Calculated properties

HSE06@PBE gives a 2D sheet of BiSbI6 in #146 (1 layer thick) an ionization energy of 6.59 eV. PET-OMat-S (machine-learned potential) predicts that InGa3Al2P6 in P3m1 has an elastic constant C44 of 36.59 GPa, a Poisson's ratio (Hill average) of 0.255 and a Vickers hardness (empirical estimate) of 6.544 GPa. MACE-MPA-0+D3(BJ) (machine-learned potential) gives ordered In1.5Ga0.5O3 in #146 an energy of mixing from In2O3 and Ga2O3 in the R-3c structure of 19.74 meV/atom. DFT (PBEsol) gives the (10-10) surface of anti-CdI2-type Ti2O in P-3m1 (7.7 Å film) a density of states within about 0.2 eV of the Fermi level of 1.409 states/eV per atom. PET-OMat-S (machine-learned potential) predicts that Ni in Fm-3m has a bulk modulus of 207 GPa. Experiment gives it a bulk modulus of 176 GPa (fcc, polycrystal). WC gives a neutral tin vacancy (V_{Sn}) in C15b SnCu4Mg (calculated in a cell of 24 atoms) a density of states within about 0.4 eV of the Fermi level of 0.316 states/eV per atom. DFT (PBE) gives a neutral oxygen interstitial (O_{i}) in TaBiBa2O6 in #6 (calculated in a cell of 30 atoms) a largest shift of a host atom of 0.814 Å. PET-OMat-S (machine-learned potential) predicts that TaTiSi2 in #71 has a shear modulus (Hill average) of 69.27 GPa, a Young's modulus (Hill average) of 181.3 GPa, a Poisson's ratio (Hill average) of 0.308, a longitudinal speed of sound in a polycrystal of 5.685 km/s, a transverse speed of sound in a polycrystal of 2.992 km/s and an elastic Debye temperature of 401.3 K. RPBE predicts that spinel magnesium indium sulfide has a formation energy of -0.81 eV per atom. DFT (PBE) gives a Sn2Cd2Ni3(001) slab in #12 (film thickness 14.7 Å) a surface energy of 0.80 J/m². DFT (PBEsol) gives a cadmium-for-aluminum substitution (Cd_{Al}) in wurtzite aluminum nitride (site fraction 1/18) a net spin moment of the cell of 0.999 μB and a largest spin moment on one atom of 0.117 μB. PET-OMat-S (machine-learned potential) gives a neutral mercury vacancy (V_{Hg}) in ordered Hg0.5Zn0.5S0.5Se0.5 in #160 (28 atoms per supercell, pure elements as reference) a formation energy of 1.22 eV.